Computed values

Calculations on the CaCoSb2(100) surface in P4/nmm (8.5-Å-thick slab) with HISS yield a magnetic moment of 0.52 Bohr magnetons per atom.

Calculations on BeZnTe2 in Cm with HSE06 yield a calculated E_g of 2.55 eV.

Calculations on V_Nb⁰ in Nb2CrPt9 in P4/mmm (supercell of 24 atoms) with r2SCAN yield a DOS near E_F (about ±0.4 eV) of 0.748 states/eV per atom, a near-E_F spin polarization of 29.83 %, a total spin moment per cell of 6.618 μB and a maximum atom-resolved spin moment of 3.551 μB.

With HSE06, we obtain for LaNiCu2 in R3m a DOS near E_F (about ±0.2 eV) of 0.427 states/eV per atom and a Fermi-surface average of v_F of 4.523 10⁵ m/s.

With HSE06, we obtain for ZrTiPdIn in P4mm a DOS near E_F (about ±0.4 eV) of 0.784 states/eV per atom.

With rVV10, we obtain for the β-diuranium trinitride(0001) surface (11.3-Å-thick slab) a work function Φ of 4.21 eV.

Calculations on the SnGe4SSe4(11-20) surface in R3m (7.9-Å-thick slab) with HLE16 yield a CBM depth below vacuum of 4.54 eV.

With HSE06, we obtain for the W2IrPt(110) surface in P4/mmm (3.9-Å-thick slab) (remark: doubtful: it includes the strain energy of another functional's geometry) a surface energy of 3.09 J m⁻².

With HSE12, we obtain for the Y2PdGe(110) surface in Amm2 (11.5-Å-thick slab) a DOS near E_F (about ±0.2 eV) of 0.309 states/eV per atom.

With r2SCAN+SOC, we obtain for Bi substituting for Nb in NbPd2 in Immm (1 in 9) (remark: doubtful: it includes the strain energy of another functional's geometry) a substitution energy of 1.84 eV.

With r2SCAN+SOC, we obtain for ScZrZn2 in Fm-3m an atomic volume of 18.4 Å^3/atom.

Calculations on the Zr2N2O(100) surface in I4/mmm (10.0-Å-thick slab) with HISS (remark: doubtful: it includes the strain energy of another functional's geometry) yield a surface energy of 1.20 J m⁻².

With HSE06, we obtain for Sc3AsTe in P2_1/m a DOS near E_F (about ±0.2 eV) of 0.539 states/eV per atom.

Calculations on cubic scandium trifluoride with PET-MAD-S 1.6 (machine-learned potential) yield an elastic stiffness c44 of 81.82 GPa, a ν_VRH of 0.307, a polycrystalline longitudinal sound velocity of 7.649 km s⁻¹, a speed of sound (shear waves, polycrystal) of 4.038 km s⁻¹ and an elastic-constant Debye temperature T_D of 529.3 K.

Calculations on Ru_V in MgV2O4 in I4_1/amd (sublattice concentration 1/8) with r2SCAN yield a DOS near E_F (about ±0.4 eV) of 0.325 states/eV per atom, a near-E_F spin polarization of 10.82 % and a maximum atom-resolved spin moment of 1.610 μB.

With r2SCAN, we obtain for the Ba2LaAg6(10-10) surface in P6/mmm (7.2-Å-thick slab) a surface energy of 0.71 J m⁻².